Calculated properties

## gaseous SiO, name: silicon monoxide
G0W0@ωB97X-D3(BJ)//ωB97X-D3(BJ) results
remark: not checked against measurements
binding energy of occupied level 4 (counted from the highest, with levels of like energy grouped): 29.5 eV